Computed values

## Ru (P6<sub>3</sub>/mmc), Ta-N pair (Ta on Ru's site and interstitial N), 96-site supercell
PBEsol on rescaled r2SCAN geometries results
remark: not checked against measurements
binding energy (of the most stable configuration found, positive if they attract): 0.565 eV

## Cu (Fm-3m), Zr-S pair (Zr on Cu's site and S on Cu's site), 108-site supercell, 3.15 Å apart, on lattice sites 3.57 Å apart, sharing 4 host neighbours
PBEsol on rescaled r2SCAN geometries results
remark: the same calculation in r2SCAN missed its lab check on indium's pairs in Cu and Ag
binding energy (positive if they attract): -0.097 eV